{"formula": "VHgBr4", "sg": "C2/m", "xc": "r2SCAN+rVV10", "remark": "not the ground state", "maximum site-projected spin moment [μB]": 2.631}
{"formula": "Mg2CuGaSe4", "sg": "I-42m, no. 121", "xc": "DFT (PBEsol)", "mean atomic volume [Å^3/atom]": 23.8}
{"formula": "Sc2GaAlN4", "sg": "C2/m, no. 12", "xc": "PET-OMat-S+D3(BJ) (machine-learned potential)", "lowest zone-centre optic mode frequency (negative when imaginary) [cm⁻¹]": 149.4}
{"formula": "Os2Se5", "sg": "C2/m, no. 12", "xc": "DFT (LDA)", "remark": "doubtful", "near-Fermi-level density of states (DOS, window half-width ≈ 0.2 eV) [states/eV per atom]": 0.490}
{"formula": "LaScAl2", "sg": "P4/mmm, no. 123", "xc": "hybrid DFT (HSE06)", "formation energy from the elements [eV per atom]": -0.47}
{"formula": "CrAuSe4", "sg": "P2/m", "xc": "DFT (LDA)", "remark": "doubtful: it includes the strain energy of another functional's geometry", "formation energy from the elements [eV per atom]": -0.16}
{"formula": "Mg2Cu3As", "sg": "R-3m, no. 166", "xc": "rev-vdW-DF2", "formation energy from the elements [eV per atom]": -0.16}
{"formula": "YRh2Sn", "sg": "I4/mmm, no. 139", "xc": "hybrid DFT (HSE06)", "lowest zone-centre optic mode frequency (negative when imaginary) [cm⁻¹]": 124.7}
{"formula": "Ga2Al2As3Sb", "sg": "R3m", "xc": "TASK", "conduction-band effective mass [m₀]": 0.12}
{"formula": "In2GaP3", "sg": "P3m1, no. 156", "case": "under biaxial strain of -1.5% in the (0001) plane", "xc": "GFN1-xTB (tight binding)", "elastic strain energy [meV/atom]": 4.704, "mean in-plane stress (negative in compression) [GPa]": -2.021}
{"formula": "NbV3C4", "sg": "Pmm2, no. 25", "xc": "DFT (r2SCAN)", "near-Fermi-level density of states (DOS, window half-width ≈ 0.2 eV) [states/eV per atom]": 0.615}
{"formula": "LuMoO4I", "sg": "C2/m", "xc": "B3LYP", "calculated minimum direct band gap [eV]": 1.973, "G_VRH [GPa]": 25.88, "E_Hill [GPa]": 68.82, "ν (Hill average)": 0.330, "aggregate compressional wave velocity VP [km/s]": 4.259, "transverse elastic wave velocity in the polycrystal [km/s]": 2.148}
{"formula": "TaWSe3Te", "sg": "P3m1, no. 156", "case": "[0001]–[1-100] shear strain: +4.5%", "xc": "r2SCAN+rVV10", "near-Fermi-level density of states (DOS, window half-width ≈ 0.2 eV) [states/eV per atom]": 0.491}
{"formula": "LaAg5", "sg": "F-43m, no. 216", "xc": "vdW-DF", "mean atomic volume [Å^3/atom]": 22.3}
{"formula": "KRhF6", "sg": "R-3, no. 148", "case": "at a pressure of 20 GPa", "xc": "PET-OMat-S (machine-learned potential)", "lowest zone-centre optic mode frequency (negative when imaginary) [cm⁻¹]": 191.3}
{"formula": "LiCu2VSe3S", "sg": "Cm, no. 8", "xc": "DFT (LDA)", "remark": "doubtful", "relative permittivity εr (electronic contribution, averaged over directions)": 6.847, "orientationally averaged refractive index in the long-wavelength limit": 2.617}